Simulation summary

Compound & Case & Method & Remark & Defect-induced initial-state W 4f core-level shift for one atom 3.2 Å from the defect center [eV] & Defect-induced initial-state O 1s core-level shift for one atom 3.5 Å from the defect center [eV] & Defect-induced initial-state O 1s core-level shift for one atom 3.6 Å from the defect center [eV] & Defect-induced initial-state W 4f core-level shift for one atom 3.6 Å from the defect center [eV] & Defect-induced initial-state O 1s core-level shift for one atom 3.8 Å from the defect center [eV] & Defect-induced initial-state W 4f core-level shift for one atom 3.8 Å from the defect center [eV] \\
\hline
m-HfO₂(010) clad between W(110) electrode layers & C on O's site (1.4 Å outside the electrode's outer plane; nearest its centre are C at 0.0 Å, W at 2.1 Å and W at 2.1 Å) in a stack & PBEsol on r2SCAN geometries & atoms' shifts narrowly missed their lab check; one small model of the interface; atoms move off their sites & 0.06 & 0.06 & -0.07 & 0.01 & -0.07 & -0.45 \\